{"formula": "monoclinic HfO2", "sg": "P21/c", "case": "Se on O's site, charge +3, spin 1/2, on the O site with 3 Hf at a mean 2.08 Å, about C1 symmetry, nucleus: O with 4 Hf at 2.15 to 2.32 Å, 2.94 Å from the atom with the most spin", "xc": "PBEsol on HSE06 geometries", "remark": "this charge is never the stable one", "Fermi contact hyperfine coupling a_iso of ¹⁷O [MHz]": -2.91, "¹⁷O anisotropic hfi parameter (A∥ − a)/2 [MHz]": -2.73, "C_Q(¹⁷O) [MHz]": -0.76, "integrated spin magnetization in the atom's Voronoi volume [electrons]": 0.018}